Simulation summary

monoclinic (P21/c) HfO2 with La on 6.25% of the cation sites and Nb on 6.25% of the cation sites (clamped to the polar phase's (001) plane at -2% biaxial strain, in its own lowest orientation, one quasi-random Hf28La2Nb2O64 cell) was studied in LDA (remark: not checked against measurements), where its shortest pseudocubic lattice parameter equals 4.917 angstrom, its middle pseudocubic lattice parameter equals 5.099 angstrom and its longest pseudocubic lattice constant equals 5.319 angstrom.
The band of the rock of CH2 bonded to C and Si (mixed with the rock of CH3 bonded to C; one mode per cell) at the reacting site after the step O-H* + Si(nPr)Cl3 → O-Si(nPr)Cl2* + HCl on amorphous SiO2 with a surface OH density of 4.1 nm⁻² (1.5 nm² cell) was studied in PBEsol (remark: not checked against measurements; one small patch, and a learned potential made the glass; the product may have lower forms; rough, from few k-points), where its total in-plane IR intensity per cell (both components added) equals 9.2 km/mol.
The reaction OH* + EtOH → OEt* + H2O (EtOH = ethanol) on H/O/TiN(111) with a full O layer on the next-layer N sites and an H:O ratio of 1:3, H sitting on O (0.93 nm² cell) was studied in r²SCAN+rVV10, where its zero-point energy correction to the transition-state energy relative to the separated reactants equals -0.02 eV.
Within r2SCAN, a Ga atom (bonded to 4 O; 3.10 Å from the defect) at an O vacancy holding one H (charge +1; as H on metal; the missing O was bonded to 1 In, 1 Ga and 1 Zn; nearest metals Zn at 1.7 Å, Ga at 2.0 Å, In at 2.6 Å, Ga at 3.1 Å and Ga at 3.2 Å) in In-Ga-Zn oxide (amorphous, 1:3:2 metal atomic ratio) (remark: such values missed their lab check; a learned potential made the glass) is found to have a C_Q(⁷¹Ga) of 16.3 MHz and an asymmetry η_Q of the quadrupole coupling tensor of 0.66.